DFT results

## V_O near the orthorhombic HfO2(100)/amorphous SiO2 interface, 3.0 Å into orthorhombic HfO2 from interface 2, site bonded to 4 Hf
TASK results
remark: one site in one model; the same calculation in HSE06 missed its lab check
transition level above valence band of orthorhombic HfO2 (0/-2): 4.89 eV

## V_O near the orthorhombic HfO2(100)/amorphous Al2O3 interface, 2.8 Å into orthorhombic HfO2 from interface 2, site bonded to 4 Hf
HISS results
remark: one site in one model; a metastable level in HSE06; the same calculation in HSE06 missed its lab check
transition level above valence band of orthorhombic HfO2 (+1/0): 4.37 eV